Simulation summary

* LiBiCu2F8 (space group I422): r2SCAN shifted to the HSE06 gap real part of the refractive index at 589 nm with the electric field perpendicular to c 1.61, refractive index along the c axis at 589 nm 1.65
* Ag2OF3 (space group P-1): r2SCAN+rVV10 shifted to the HSE06 gap n(589 nm) at 35° from the b axis 1.75, refractive index at 18° from [001] at a wavelength of 589 nm 2.56, real part of the refractive index at 589 nm with the electric field 4° off the a axis 5.95
* Na2SrPbBr6 (space group R3): r2SCAN shifted to the HSE06 gap + spin-orbit coupling real part of the refractive index at 589 nm with the electric field perpendicular to c 1.95, refractive index along the c axis at 589 nm 1.92
* C15H15FN4O2S2 (space group P-1): r2SCAN+rVV10 shifted to the HSE06 gap real part of the refractive index at 589 nm with the electric field 40° off the a axis 1.74, refractive index at 34° from [001] at a wavelength of 589 nm 1.83, n(589 nm) at 8° from the b axis 1.91
* Ca4GeN4 (space group P-1): r2SCAN shifted to the HSE06 gap n(589 nm) at 12° from the b axis 2.39, refractive index at 28° from [001] at a wavelength of 589 nm 2.44, refractive index at 589 nm nearly parallel to a* 2.47
* PmZn3P3 (space group P63/mmc): r2SCAN shifted to the HSE06 gap real part of the refractive index at 589 nm with the electric field perpendicular to c 4.15, refractive index along the c axis at 589 nm 4.78
* K4Nb2O7 (space group C2/m): r2SCAN shifted to the HSE06 gap refractive index at 39° from [001] at a wavelength of 589 nm 1.67, refractive index along the b axis at 589 nm 1.75, real part of the refractive index at 589 nm with the electric field 30° off the a axis 1.76
* Tl4MoF7 (space group C2/m): r2SCAN+U shifted to the HSE06 gap refractive index along the c axis at 589 nm 1.94, refractive index along the b axis at 589 nm 1.99, refractive index along a* (λ = 589 nm) 2.05
* C6H10Cl6O2 (space group P21/c): r2SCAN+rVV10 shifted to the HSE06 gap principal refractive index at 589 nm (axis nearly normal to the ab plane) 1.58, refractive index along the b axis at 589 nm 1.68, real part of the refractive index at 589 nm with the electric field 6° off the a axis 1.68
* Co3Pa(BO3)4 (space group C2): r2SCAN+U shifted to the HSE06 gap refractive index at 589 nm nearly parallel to a* 2.12, refractive index along the b axis at 589 nm 2.27, refractive index at 3° from [001] at a wavelength of 589 nm 2.69
* C14H8Br2N2O2Re (space group P-1): r2SCAN+rVV10 shifted to the HSE06 gap refractive index at 39° from [001] at a wavelength of 589 nm 1.81, index of refraction at 589 nm for light polarized almost perpendicular to the ac-plane 2.29, real part of the refractive index at 589 nm with the electric field 29° off the a axis 2.38
* CsRbNpCl6 (space group P-31c): r2SCAN+rVV10 shifted to the HSE06 gap real part of the refractive index at 589 nm with the electric field perpendicular to c 1.68, refractive index along the c axis at 589 nm 1.66
* C13H17BrCl2N2OPtS (space group P-1): r2SCAN+rVV10 shifted to the HSE06 gap refractive index at 15° from [001] at a wavelength of 589 nm 1.76, real part of the refractive index at 589 nm with the electric field 40° off the a axis 1.86, n(589 nm) at 34° from the b axis 1.90
* In3ZrCl7 (space group Cm): r2SCAN+rVV10 shifted to the HSE06 gap refractive index at 589 nm nearly parallel to a* 2.13, refractive index at 9° from [001] at a wavelength of 589 nm 2.26, refractive index along the b axis at 589 nm 2.40
* PbOs(PO4)2 (space group C2/m): r2SCAN shifted to the HSE06 gap real part of the refractive index at 589 nm with the electric field 37° off the a axis 2.05, n(589 nm) at 37° from the b axis 2.13, principal refractive index at 589 nm (axis nearly normal to the ab plane) 2.40
* Ag2CuPtO4 (space group P2/m): r2SCAN shifted to the HSE06 gap refractive index at 589 nm normal to the ab plane 2.62, refractive index along the b axis at 589 nm 3.12, n (E ∥ a, λ = 589 nm) 3.30
* CaCrO3 (space group P-1): r2SCAN+U shifted to the HSE06 gap refractive index at 49° from [001] at a wavelength of 589 nm 2.59, real part of the refractive index at 589 nm with the electric field 47° off the a axis 2.88, n(589 nm) at 42° from the b axis 3.69
* Na3PaTi2S6 (space group C2/m): r2SCAN shifted to the HSE06 gap n(589 nm) at 31° from the b axis 2.12, refractive index at 9° from [001] at a wavelength of 589 nm 2.35, real part of the refractive index at 589 nm with the electric field 31° off the a axis 3.47
* ZrSeS (space group Pmn21): r2SCAN+rVV10 shifted to the HSE06 gap n (E ∥ a, λ = 589 nm) 4.41, refractive index along the b axis at 589 nm 4.43, refractive index along the c axis at 589 nm 3.19
* Cs2CaIBr3 (space group Immm): r2SCAN+rVV10 shifted to the HSE06 gap n (E ∥ a, λ = 589 nm) 1.72, refractive index along the b axis at 589 nm 1.74, refractive index along the c axis at 589 nm 1.73
* Na2InO2F (space group Pmmn): r2SCAN shifted to the HSE06 gap n (E ∥ a, λ = 589 nm) 1.79, refractive index along the b axis at 589 nm 1.74, refractive index along the c axis at 589 nm 1.73
* LiCr2F6 (space group Pc): r2SCAN+U shifted to the HSE06 gap refractive index at 18° from [001] at a wavelength of 589 nm 1.66, refractive index along the b axis at 589 nm 1.74, real part of the refractive index at 589 nm with the electric field 42° off the a axis 1.79
* NiFeCl6 (space group C2/m): r2SCAN+U+rVV10 shifted to the HSE06 gap refractive index along the b axis at 589 nm 2.06, real part of the refractive index at 589 nm with the electric field 22° off the a axis 2.33, refractive index at 44° from [001] at a wavelength of 589 nm 2.98
* Tl5IF4 (space group C2/m): r2SCAN shifted to the HSE06 gap + spin-orbit coupling refractive index along the b axis at 589 nm 2.38, real part of the refractive index at 589 nm with the electric field 13° off the a axis 2.53, refractive index at 15° from [001] at a wavelength of 589 nm 2.71